Calculated properties

RaH2 (radium hydride) (P6_3/mmc, no. 194) by DFT-r2SCAN -> energy above hull (E_hull) 21 meV/atom, crystal binding energy relative to isolated atoms 2.56 eV atom⁻¹, density 6.66 g/cm³, E_form (SOC) -0.517 eV atom⁻¹
silicon diarsenide (SiAs2) (C2/m, no. 12) by r²SCAN+rVV10 -> average QTAIM charge of Si 1.03 e, average QTAIM charge of As -0.51 e
Li2HgInF8 (lithium mercury indium fluoride) (I-4m2, no. 119) by DFT-HSE06 -> theoretical direct gap E_g^dir 1.98 eV, theoretical E_gap with SO coupling 1.96 eV
CaYPd (C2/m) by DFT-r2SCAN -> yttrium site moment 0.03 μ_B
Pd-Zn-In compound PdZn2In (Cmcm, no. 63) by DFT-r2SCAN -> In 5p orbital occupancy per atom 2.6, indium 5p band centre (filled states only, Fermi level at zero) -3.55 eV
V4Mn5Fe (P4/mmm) by DFT-r2SCAN -> mean atoms-in-molecules (AIM) basin volume for V 11.5 Å³, mean atoms-in-molecules (AIM) basin volume for Mn 14.3 Å³, mean atoms-in-molecules (AIM) basin volume for Fe 13.6 Å³
Mn2Se4Si olivine by DFT-r2SCAN -> highest spin moment in any atom-centred sphere 4.41 μ_B, average spin splitting in the highest 1 eV of occupied states 0.015 eV, mean spin-splitting energy over the first 1 eV of the unoccupied bands 0.015 eV, ΔE (lowest non-altermagnetic order minus lowest altermagnetic order) 4.5 meV per magnetic atom
In2Ta2NbSe6 (indium tantalum niobium selenide) (R32, no. 155) by DFT-r2SCAN -> unscreened intraband plasma energy 1.97 eV, smallest principal Drude plasma energy ħω_p 0.54 eV, first (lowest) plasmon energy 0.67 eV, energy width of the transparent range above the plasmon 0.43 eV, percentage of solar radiation absorbed by an opaque slab 64 %, T_lum (film thickness 10 nm) 43 %
Cl6Ge2K (C2/m, no. 12) by r²SCAN+rVV10 -> zz component of the K electric-field-gradient tensor in its principal axis system 1.08 ×10²¹ V/m², EFG asymmetry (K) 0.36, K quadrupolar coupling constant C_Q (absolute value) 1.57 MHz, K NQR frequency ν_NQR (highest line) 0.803 MHz, zz component of the Ge electric-field-gradient tensor in its principal axis system -6.10 ×10²¹ V/m², EFG asymmetry (Ge) 0.46
Na2O9P2U (Pna2_1, no. 33) by DFT-HSE06 -> theoretical band-gap energy 4.31 eV
S2SbTi (R-3m, no. 166) by DFT-r2SCAN -> spectral reflectance R(λ) at 450 nm 48 %, spectral reflectance R(λ) at 550 nm 52 %, spectral reflectance R(λ) at 633 nm 52 %, spectral reflectance R(λ) at 650 nm 52 %
La3ZnAlSe7 (lanthanum zinc aluminum selenide) (P6_3, no. 173) by r²SCAN+rVV10 -> zz component of the La electric-field-gradient tensor in its principal axis system 7.48 ×10²¹ V/m², EFG asymmetry (La) 0.88, La quadrupolar coupling constant C_Q (absolute value) 37.2 MHz, La NQR frequency ν_NQR (highest line) 7.32 MHz, zz component of the Zn electric-field-gradient tensor in its principal axis system 14.8 ×10²¹ V/m², EFG asymmetry (Zn) 0.00
Nb-V-Rh compound NbVRh2 (P4/mmm, no. 123) by DFT-r2SCAN (remark: With all its spins parallel, the crystal lies 6.7 meV per spin above this order in r2SCAN, which is far more than in the model. So its spins don't follow the model, and none of these values can be relied on) -> Weiss temperature 299 K
YTe2 (yttrium telluride) (Immm, no. 71) by r²SCAN+rVV10 -> Y 4d orbital occupancy per atom 2.0, Te 5s orbital occupancy per atom 1.8, tellurium 5s band centre (filled states only, Fermi level at zero) -10.62 eV, Te 5p orbital occupancy per atom 4.4, tellurium 5p band centre (filled states only, Fermi level at zero) -2.19 eV
Mg-Fe-Rh compound MgFeRh14 (P4/mmm, no. 123) by DFT-r2SCAN -> Fe 3d orbital occupancy per atom 6.4, iron 3d band centre (filled states only, Fermi level at zero) -3.66 eV, Rh 4d orbital occupancy per atom 8.2, rhodium 4d band centre (filled states only, Fermi level at zero) -2.95 eV
Hf-Fe-Sn compound Hf6FeSn2 (P-62m, no. 189) by DFT-r2SCAN -> Sn 5p orbital occupancy per atom 3.0, tin 5p band centre (filled states only, Fermi level at zero) -3.08 eV